Simulation summary

| formula | space group | case | lab value | theory | result |
|---|---|---|---|---|---|
| LiAgTa2Te6 | C2/m | - | - | PBEsol | atomic volume 25 A^3/atom |
| cinnabar HgTe (10-10) surface | - | 9.6 Å film | HgTe (F-43m): electron affinity = 5.5 eV | HSE06@PBE | conduction band minimum below the vacuum level 3.9 eV |